DFT results

At the transition-state theory on ωB97M-V//r²SCAN+rVV10 level, the reaction O-H* + O-BCl2* → (O)2BCl* + HCl (later ligand exchange; following O-H* + BCl3 → O-BCl2* + HCl; the grafted B is bonded to one O of the surface) on α-cristobalite SiO2(101) with 4.9 Q3 silanols (single Si-OH) per nm² (1.63 nm² cell) (remark: r2SCAN+rVV10 missed its lab check on barriers) shows a log10 of the rate constant of crossing the barrier in s⁻¹ (100 °C) of -0.2, a log10 of the rate constant of crossing the barrier in s⁻¹ (200 °C) of 2.0, a log10 of the rate constant of crossing the barrier in s⁻¹ (300 °C) of 3.5 and a log10 of the rate constant of crossing the barrier in s⁻¹ (400 °C) of 4.5.

At the transition-state theory on r²SCAN+rVV10 level, the reaction Ge2H6(g) → GeH3* + GeH3* (dissociative adsorption) at two neighbouring rebonded atoms at a step's foot (bare Si and bare Si) on Si(001)-(2×1):H surface with SB steps of the rebonded type, bare only at the reaction site (4.73 nm² cell) (remark: this method missed its lab check on barriers) shows a log10 of the rate constant of crossing the barrier in s⁻¹ (from the adsorbed state, 800 °C) of 10.5 and a log10 of the rate constant of crossing the barrier in s⁻¹ (from the adsorbed state, 1000 °C) of 10.8.

At the transition-state theory on ωB97M-V//r²SCAN+rVV10 level, the reaction O-H* + Si(nPr)Cl3 → O-Si(nPr)Cl2* + HCl (first ligand exchange) on monoclinic HfO2(-111) ALD starting surface with 2.3 terminal hydroxyls and 2.3 bridging hydroxyls (OH) per nm² (1.31 nm² cell) (remark: r2SCAN+rVV10 missed its lab check on barriers; a lower path may exist) shows a log10 of the rate constant of crossing the barrier in s⁻¹ (from the start of the path, 100 °C) of 5.3, a log10 of the rate constant of crossing the barrier in s⁻¹ (from the start of the path, 200 °C) of 6.7, a log10 of the rate constant of crossing the barrier in s⁻¹ (from the start of the path, 300 °C) of 7.7 and a log10 of the rate constant of crossing the barrier in s⁻¹ (from the start of the path, 400 °C) of 8.3.

According to transition-state theory on HSE06-D3(BJ)//r²SCAN+rVV10, the ligand transfer F* + Hhfac → hfac* + HF, which hands hfac to a top Hf atom (originally bonded to 6 F) on HfF4(-111) (1.78 nm² cell) (remark: r2SCAN+rVV10 missed its lab check on barriers) has a log10 of the rate constant of crossing the barrier in s⁻¹ (from the adsorbed state, 150 °C) of 4.8, a log10 of the rate constant of crossing the barrier in s⁻¹ (from the adsorbed state, 250 °C) of 6.3 and a log10 of the rate constant of crossing the barrier in s⁻¹ (from the adsorbed state, 350 °C) of 7.2.

At the transition-state theory on HSE06-D3(BJ)//r²SCAN+rVV10 with a ωB97M-V cluster correction level, the reaction CH3* + H* → CH4(g) (recombinative desorption) at facing atoms of two dimer rows (Ge-CH3 and Ge-H) on otherwise H-covered Si(001)-2×1 (2.36 nm² cell) (remark: r2SCAN+rVV10 missed its lab check on barriers; a state with two lone dangling bonds may have a lower, spin-polarized form) shows a log10 of the rate constant of crossing the barrier in s⁻¹ (from the start of the path, 400 °C) of -8.8, a log10 of the rate constant of crossing the barrier in s⁻¹ (from the start of the path, 600 °C) of -3.8, a log10 of the rate constant of crossing the barrier in s⁻¹ (from the start of the path, 800 °C) of -0.6 and a log10 of the rate constant of crossing the barrier in s⁻¹ (from the start of the path, 1000 °C) of 1.6.

At the transition-state theory on HSE06-D3(BJ)//r²SCAN+rVV10 level, the reaction NH2* + H* → NH3(g) (recombinative desorption) at two neighbouring top atoms (Al-NH2 and Al-H) on otherwise H-covered AlN(0001) (H on three top atoms in four, 1.00 nm² cell) (remark: r2SCAN+rVV10 missed its lab check on barriers; the path was followed in a higher electronic state; the products lie above the transition state; the surface rearranged as it relaxed) shows a log10 of the rate constant of crossing the barrier in s⁻¹ (1100 °C) of 4.5, a log10 of the rate constant of crossing the barrier in s⁻¹ (1350 °C) of 5.9 and a log10 of the rate constant of crossing the barrier in s⁻¹ (1600 °C) of 7.0.

At the transition-state theory on HSE06-D3(BJ)//r²SCAN+rVV10 level, the reaction SiH3* + H* → SiH2* + H2(g) (elimination from an adsorbed fragment; the group's H leaves with the other site's H) at the two atoms of one dimer (Ge-SiH3 and Ge-H) on otherwise H-covered Ge(001) with a (2×1) reconstruction (2.56 nm² cell) (remark: not checked against measurements; a spin crossing wasn't calculated) shows a log10 of the rate constant of crossing the barrier in s⁻¹ (300 °C) of -5.7, a log10 of the rate constant of crossing the barrier in s⁻¹ (400 °C) of -2.5 and a log10 of the rate constant of crossing the barrier in s⁻¹ (500 °C) of -0.1.

At the transition-state theory on HSE06-D3(BJ)//r²SCAN+rVV10 level, the reaction O-H* + SiH3(NSi2H6) → O-SiH3* + disilazane (first ligand exchange) on hydroxylated α-Al2O3(0001) surface (15.3 bridging OH nm⁻²) (1.37 nm² cell) (remark: r2SCAN+rVV10 missed its lab check on barriers) shows a log10 of the rate constant of crossing the barrier in s⁻¹ (from the adsorbed state, 100 °C) of 2.6, a log10 of the rate constant of crossing the barrier in s⁻¹ (from the adsorbed state, 200 °C) of 4.5, a log10 of the rate constant of crossing the barrier in s⁻¹ (from the adsorbed state, 300 °C) of 5.7 and a log10 of the rate constant of crossing the barrier in s⁻¹ (from the adsorbed state, 400 °C) of 6.6.

At the transition-state theory on r²SCAN+rVV10 level, the reaction SiH2* → SiH* + H* (decomposition of an adsorbed fragment; the group's H moves to a surface Si atom that is two bonds from its site) bridging the two atoms of one dimer (Si and Si) on otherwise clean Si(001)-2×1 with one P atom in the nearest like top site not bonded to the site (2.36 nm² cell) (remark: this method missed its lab check on barriers) shows a log10 of the rate constant of crossing the barrier in s⁻¹ (400 °C) of 7.4, a log10 of the rate constant of crossing the barrier in s⁻¹ (600 °C) of 8.7, a log10 of the rate constant of crossing the barrier in s⁻¹ (800 °C) of 9.5 and a log10 of the rate constant of crossing the barrier in s⁻¹ (1000 °C) of 10.1.

According to transition-state theory on HSE06-D3(BJ)//r²SCAN+rVV10 with a CCSD(T) cluster correction, the etch step (*N)3SiF + HF(g) + H2O(g) → (*N)2SiF2 + *NH + H2O(g) (HF breaking the Si-N back bond, with H2O as the proton's relay) on amorphous Si3N4 functionalized with NH2 (4.3/nm²) and NH (4.3/nm²) (at the Si that starts bonded to F at 1.61, N at 1.74, N at 1.74 and N at 1.75 Å, whose 1.74 Å bond breaks, 1.16 nm² cell) (remark: r2SCAN+rVV10 missed its lab check on barriers; a lower path may exist; its edge-sharing tetrahedra may be unusually reactive; one patch of a glass that a learned potential made; one site of one small amorphous model; the surface is metastable, as it has a lower form) has a log10 of the rate constant of crossing the barrier in s⁻¹ (from the adsorbed state, 25 °C) of -22.6, a log10 of the rate constant of crossing the barrier in s⁻¹ (from the adsorbed state, 250 °C) of -7.4 and a log10 of the rate constant of crossing the barrier in s⁻¹ (from the adsorbed state, 600 °C) of 0.7.

At the transition-state theory on HSE06-D3(BJ)//r²SCAN+rVV10 level, the reaction CH3* + H* → CH4(g) (recombinative desorption) at two top atoms that surface each other across a trough (Ga-CH3 and N-H) on otherwise clean GaN(10-10) (1.32 nm² cell) (remark: r2SCAN+rVV10 missed its lab check on barriers) shows a log10 of the rate constant of crossing the barrier in s⁻¹ (700 °C) of 5.5, a log10 of the rate constant of crossing the barrier in s⁻¹ (900 °C) of 6.8 and a log10 of the rate constant of crossing the barrier in s⁻¹ (1100 °C) of 7.7.

At the transition-state theory on r²SCAN+rVV10 level, the etch step *Pt + *F → PtF(g) (the Pt is an adatom, and takes F from the terrace) on Pt(111) bearing 0.9 terrace F per nm² (1.07 nm² cell) (remark: not checked against measurements; another form of the site takes a further ligand with no barrier; its electronic state is in doubt; the products lie above the transition state; the saddle may be that of another motion) shows a log10 of the rate constant of crossing the barrier in s⁻¹ (25 °C) of 8.8, a log10 of the rate constant of crossing the barrier in s⁻¹ (250 °C) of 10.3 and a log10 of the rate constant of crossing the barrier in s⁻¹ (600 °C) of 11.2.

According to transition-state theory on r²SCAN+rVV10, the reaction SiH3CH3(g) → SiH2CH3* + H* (dissociative adsorption; SiH2CH3 goes to the Sb atom and H to the Si atom) at the two atoms of one dimer (bare Si and bare Sb) on clean Si(001)-(2×1) surface (2.36 nm² cell) (remark: this method missed its lab check on barriers) has a log10 of the rate constant of crossing the barrier in s⁻¹ (from the adsorbed state, 800 °C) of 9.1 and a log10 of the rate constant of crossing the barrier in s⁻¹ (from the adsorbed state, 1000 °C) of 9.6.

According to transition-state theory on r²SCAN+rVV10, the reaction HfCl4 → HfCl3* + Cl* (dissociative adsorption) on uncovered monoclinic ZrO2(-111) (1.33 nm² cell) (remark: this method missed its lab check on barriers; a lower path may exist) has a log10 of the rate constant of crossing the barrier in s⁻¹ (from the adsorbed state, 100 °C) of 0.9, a log10 of the rate constant of crossing the barrier in s⁻¹ (from the adsorbed state, 200 °C) of 3.4, a log10 of the rate constant of crossing the barrier in s⁻¹ (from the adsorbed state, 300 °C) of 4.9 and a log10 of the rate constant of crossing the barrier in s⁻¹ (from the adsorbed state, 400 °C) of 6.1.

At the transition-state theory on r²SCAN+rVV10 level, the reaction Ga (second layer) + Si (top layer) → Ga (top layer) + Si (second layer) (direct exchange between the top two layers; the two bonded atoms swap places directly, with no adatom or vacancy to help) on clean Si(001)-(2×1) surface, εxx = εyy = +3.0% (2.51 nm² cell) (remark: not checked against measurements; a bare dimer is flat rather than buckled in some state; a structure isn't fully relaxed; its electronic state is in doubt; on this stretched face a flat dimer may be lower; other bonds change too) shows a log10 of the rate constant of crossing the barrier in s⁻¹ (400 °C) of 0.8, a log10 of the rate constant of crossing the barrier in s⁻¹ (600 °C) of 3.7, a log10 of the rate constant of crossing the barrier in s⁻¹ (800 °C) of 5.6 and a log10 of the rate constant of crossing the barrier in s⁻¹ (1000 °C) of 6.8.

At the transition-state theory on rev-vdW-DF2//r²SCAN+rVV10 level, the reaction Te (adatom) + As (top layer) → Te (top layer) + As (adatom) (an adatom's exchange into the top layer) on clean (110) face of GaAs (1.35 nm² cell) (remark: not checked against measurements; a spin crossing wasn't calculated; its electronic state is in doubt) shows a log10 of the rate constant of crossing the barrier in s⁻¹ (400 °C) of 5.1, a log10 of the rate constant of crossing the barrier in s⁻¹ (550 °C) of 6.6 and a log10 of the rate constant of crossing the barrier in s⁻¹ (700 °C) of 7.5.

At the transition-state theory on HSE06-D3(BJ)//r²SCAN+rVV10 with a ωB97M-V cluster correction level, the reaction Cl* + H* → HCl(g) (recombinative desorption) at neighbouring atoms of two dimers in one row (Si-Cl and Si-H) on C-substituted, otherwise H-terminated Si(001)-2×1 (a single C, paired with the first atom in its dimer) (2.36 nm² cell) (remark: r2SCAN+rVV10 missed its lab check on barriers; a state with two lone dangling bonds may have a lower, spin-polarized form; the saddle may be that of another motion) shows a log10 of the rate constant of crossing the barrier in s⁻¹ (400 °C) of -9.8, a log10 of the rate constant of crossing the barrier in s⁻¹ (600 °C) of -4.1, a log10 of the rate constant of crossing the barrier in s⁻¹ (800 °C) of -0.5 and a log10 of the rate constant of crossing the barrier in s⁻¹ (1000 °C) of 1.9.

At the transition-state theory on RPBE//r²SCAN+rVV10 level, the reaction H* + H* → H2(g) (recombinative desorption) at the two atoms of one dimer (Si-H and Si-H) on H-covered Si0.75Ge0.25(001)-2×1, strained to the lattice of Si (−1.0%) (2.36 nm² cell) (remark: r2SCAN+rVV10 missed its lab check on barriers; one random arrangement of the alloy) shows a log10 of the rate constant of crossing the barrier in s⁻¹ (400 °C) of -4.9, a log10 of the rate constant of crossing the barrier in s⁻¹ (600 °C) of -0.7, a log10 of the rate constant of crossing the barrier in s⁻¹ (800 °C) of 1.9 and a log10 of the rate constant of crossing the barrier in s⁻¹ (1000 °C) of 3.8.

At the transition-state theory on r²SCAN+rVV10 level, the reaction P (adatom) + Si (top layer) → P (top layer) + Si (adatom) (an adatom's exchange into the top layer) on clean Si0.5Ge0.5(001)-(2×1) at the in-plane lattice constant of Si (−2.0% strain) (2.36 nm² cell) (remark: not checked against measurements; one random arrangement of the alloy) shows a log10 of the rate constant of crossing the barrier in s⁻¹ (400 °C) of 4.9, a log10 of the rate constant of crossing the barrier in s⁻¹ (600 °C) of 6.8, a log10 of the rate constant of crossing the barrier in s⁻¹ (800 °C) of 8.0 and a log10 of the rate constant of crossing the barrier in s⁻¹ (1000 °C) of 8.8.

At the transition-state theory on HSE06-D3(BJ)//r²SCAN+rVV10 level, the reaction O-H* + Ti(OiPr)4 → O-Ti(OiPr)3* + iPrOH (first ligand exchange) on amorphous Ta2O5 with 4.7 OH per nm² (1.27 nm² cell) (remark: r2SCAN+rVV10 missed its lab check on barriers; one patch of a glass that a learned potential made; the products lie above the transition state) shows a log10 of the rate constant of crossing the barrier in s⁻¹ (from the adsorbed state, 100 °C) of 4.5, a log10 of the rate constant of crossing the barrier in s⁻¹ (from the adsorbed state, 200 °C) of 6.3, a log10 of the rate constant of crossing the barrier in s⁻¹ (from the adsorbed state, 300 °C) of 7.4 and a log10 of the rate constant of crossing the barrier in s⁻¹ (from the adsorbed state, 400 °C) of 8.2.

At the transition-state theory on RPBE//r²SCAN+rVV10 level, the reaction Ga (adatom) + In (top layer) → Ga (top layer) + In (adatom) (an adatom's exchange into the top layer) on clean InN(11-20) (1.40 nm² cell) (remark: not checked against measurements) shows a log10 of the rate constant of crossing the barrier in s⁻¹ (from an intermediate, 400 °C) of 4.0, a log10 of the rate constant of crossing the barrier in s⁻¹ (from an intermediate, 550 °C) of 5.6 and a log10 of the rate constant of crossing the barrier in s⁻¹ (from an intermediate, 700 °C) of 6.6.

According to transition-state theory on r²SCAN+rVV10, the reaction O-H* + O-Hf(NEtMe)3* → (O)2Hf(NEtMe)2* + HNEtMe (later ligand exchange; following O-H* + Hf(NEtMe)4 → O-Hf(NEtMe)3* + HNEtMe; the grafted Hf is bonded to one O and one OH of the surface) on hydroxylated hexagonal La2O3(0001), with 10.0 OH per nm² (1.20 nm² cell) (remark: this method missed its lab check on barriers) has a log10 of the rate constant of crossing the barrier in s⁻¹ (100 °C) of 10.8, a log10 of the rate constant of crossing the barrier in s⁻¹ (200 °C) of 11.2, a log10 of the rate constant of crossing the barrier in s⁻¹ (300 °C) of 11.5 and a log10 of the rate constant of crossing the barrier in s⁻¹ (400 °C) of 11.7.

According to transition-state theory on HSE06-D3(BJ)//r²SCAN+rVV10, the reaction O-ZnEt* + N2O → O-Zn(OEt)* + N2 (oxidant's insertion; following O-H* + ZnEt2 → O-ZnEt* + C2H6; the grafted Zn is bonded to one O and one OH of the surface) on wurtzite-phase ZnO(0001) ALD starting surface with 5.6 bridging hydroxyls (OH) per nm² (1.08 nm² cell) (remark: not checked against measurements; a structure isn't fully relaxed; the polar slab has an unscreened field) has a log10 of the rate constant of crossing the barrier in s⁻¹ (from the adsorbed state, 300 °C) of -3.7 and a log10 of the rate constant of crossing the barrier in s⁻¹ (from the adsorbed state, 400 °C) of -1.2.

At the transition-state theory on rev-vdW-DF2//r²SCAN+rVV10 level, the etch step *CuF + *F → CuF2(g) (the Cu is an adatom, and takes F from the terrace) on Cu(100) bearing 3.9 terrace F per nm² (1.01 nm² cell) (remark: not checked against measurements; a higher saddle may lie on the way; the products lie above the transition state) shows a log10 of the rate constant of crossing the barrier in s⁻¹ (25 °C) of 10.1, a log10 of the rate constant of crossing the barrier in s⁻¹ (250 °C) of 11.3 and a log10 of the rate constant of crossing the barrier in s⁻¹ (600 °C) of 11.9.

According to transition-state theory on r²SCAN+rVV10, the etch step *RhF2 + *F → RhF3(g) (the Rh is an adatom, and takes F from the terrace) on Rh(111) bearing 1.0 terrace F per nm² (0.99 nm² cell) (remark: not checked against measurements; a higher saddle may lie on the way; r2SCAN+rVV10's magnetism here may be an artefact; the products lie above the transition state) has a log10 of the rate constant of crossing the barrier in s⁻¹ (25 °C) of 5.7, a log10 of the rate constant of crossing the barrier in s⁻¹ (250 °C) of 8.9 and a log10 of the rate constant of crossing the barrier in s⁻¹ (600 °C) of 10.6.